* LaScNi$_{2}$Si$_{2}$, (11-20)-oriented film, about 8 Å thick (on the ordered crystal's own axes), with Y for the outermost La: HSE06 hybrid DFT work function φ 4.23 eV
* orthorhombic ordered Sn$_{0.375}$Si$_{0.125}$Ge$_{0.5}$ (Amm2), neutral point defect V$_{Ge}$ (site 3 of 3), 32-atom cell, from the pure elements: HSE06 hybrid DFT (remark: doubtful: it includes the strain energy of another functional's geometry) ΔE$_{f}$ 2.11 eV
* HfNbNiGe2 (C2/m), Al substituting for Ni, 1 in 6: r2SCAN+rVV10 electronic density of states near the Fermi level (within about 0.4 eV) 0.405 states/eV per atom
* tetragonal Hf$_{3}$Si (100) surface (I4/mmm), 6.2 Å film: DFT (PBEsol) specific surface energy 1.83 J/m2